Computed values

crystal, case, theory, remark, result
gaseous TiMeCl2, name: dichloro(methyl)titanium, ωB97M-V//ωB97X-D3(BJ), -, Ti 3d character of the added electron's orbital in the geometry-optimised anion 89 %; Cl 3p character of the added electron's orbital in the geometry-optimised anion 4 %; excess-electron MO fraction outside the free atoms' occupied AO shells (optimized anion) 5 %; excess-electron orbital RMS radius (optimised anion) 1.1 Å
gaseous TiCpBr3, name: tribromo(cyclopentadienyl)titanium, ωB97M-V//ωB97X-D3(BJ), -, Ti 3d character of the added electron's orbital in the geometry-optimised anion 73 %; Br 4p character of the added electron's orbital in the geometry-optimised anion 17 %; C 2p character of the added electron's orbital in the geometry-optimised anion 4 %; excess-electron MO fraction outside the free atoms' occupied AO shells (optimized anion) 6 %; excess-electron orbital RMS radius (optimised anion) 1.5 Å
gaseous Ti(NMe2)2(OH), name: bis(dimethylamido)(hydroxo)titanium, ωB97M-V//ωB97X-D3(BJ), a ground state's spin is unsure; spin-contaminated, Ti 3d character of the added electron's orbital in the geometry-optimised anion 68 %; Ti 4s character of the added electron's orbital in the geometry-optimised anion 26 %; excess-electron orbital RMS radius (optimised anion) 1.8 Å
gaseous TiCl2(OH), name: dichloro(hydroxo)titanium, ωB97M-V//ωB97X-D3(BJ), a structure keeps a stray imaginary mode, Ti 3d character of the added electron's orbital in the geometry-optimised anion 85 %; Cl 3p character of the added electron's orbital in the geometry-optimised anion 9 %; excess-electron MO fraction outside the free atoms' occupied AO shells (optimized anion) 6 %; excess-electron orbital RMS radius (optimised anion) 1.2 Å